Calculated properties

Within r2SCAN+SOC, substitutional Pb on the Sb site in half-Heusler ZrRuSb (1 in every 8 substituted) is found to have a mean density of states in a window of roughly ±0.4 eV centred on E$_{F}$ of 1.058 states/eV per atom.

Within HSE06 hybrid DFT, a (11$\bar{2}$0)-oriented HgZn$_{2}$Se$_{2}$Te surface (P3m1) (thickness t = 4.2 Å) is found to have a theoretical E$_{g}$^dir of 2.691 eV.

S substituting for O (site 2 of 2) in Y3ScO6 (R-3) (1 in 24) was studied in HSE06 hybrid DFT, where its unit-cell parameter a equals 9.444 Å, its c-axis length equals 11.11 Å, its average of the 4 shortest interatomic distances from the doping site equals 2.622 Å and its relative change in volume per atom equals 1.595 %.

Within rev-vdW-DF2, Ga2SeS (R3m) is found to have a theoretical electronic band gap of 1.03 eV.

Substitutional Au on the Ru site in ruthenium boride Ru$_{2}$B$_{3}$ (P6$_{3}$/mmc) (1 in every 16 substituted) was studied in DFT (PBEsol), where its mean density of states in a window of roughly ±0.4 eV centred on E$_{F}$ equals 0.244 states/eV per atom.

A neutral Mg interstitial in MgGeNb2O8 (Cm) (36-atom cell) was studied in DFT (PBEsol) (remark: doubtful: the cell isn't fully relaxed), where its net spin magnetic moment per cell equals 0.665 Bohr magnetons and its maximum site-projected spin moment equals 0.201 Bohr magnetons.

A neutral Al vacancy (site 1 of 2) in In2GaAlSb4 (Pm) (32-atom cell, from the pure elements) was studied in DFT (PBEsol) (remark: doubtful), where its formation enthalpy equals 2.04 eV.

Within DFT (PBEsol), substitutional In on the Sn site in Ti$_{2}$NbSn intermetallic (Fm$\bar{3}$m) (1 in every 8 substituted) is found to have a mean density of states in a window of roughly ±0.4 eV centred on E$_{F}$ of 0.788 states/eV per atom.

A (1 1 0)-oriented surface of NiCuZnAl intermetallic (F$\bar{4}$3m) (thickness t = 4.1 Å) was studied in vdW-DF3-opt1, where its theoretical electronic band gap equals 0.00 eV.

FeCuPd8Pt (Cm) was studied in r2SCAN meta-GGA, where its mean density of states in a window of roughly ±0.4 eV centred on E$_{F}$ equals 0.937 states/eV per atom, its DOS spin polarization near E$_{F}$ equals -23.80 %, its maximum site-projected spin moment equals 3.534 Bohr magnetons and its mixing enthalpy with respect to C2/m Fe$_{2}$Pd$_{8}$Pt and C2/m Cu$_{2}$Pd$_{8}$Pt equals -7.613 meV per atom.

the strontium calcium magnesium phosphide SrCaMgP$_{2}$ (Cmc2$_{1}$) was studied in PET-OMat-S (machine-learned potential), where its G$_{H}$ equals 29.77 GPa, its E$_{Hill}$ equals 72.95 GPa, its Poisson's ratio ν$_{H}$ in the Hill approximation equals 0.225, its longitudinal sound velocity v$_{l}$ (polycrystalline) equals 5.450 km s⁻¹, its v$_{t}$ (polycrystal) equals 3.247 km s⁻¹ and its θ$_{D}$ from the mean sound velocity equals 365.2 K.

Within HSE06 hybrid DFT, Ti substituting for Al (6-fold site) in Bi2Al4O9 (Pbam) (1 in 8) is found to have a theoretical largest energy gap near the Fermi level of 2.663 eV, a theoretical highest occupied to lowest unoccupied eigenvalue gap of 1.397 eV, a net spin magnetic moment per cell of 1 Bohr magnetons and a maximum site-projected spin moment of 0.749 Bohr magnetons.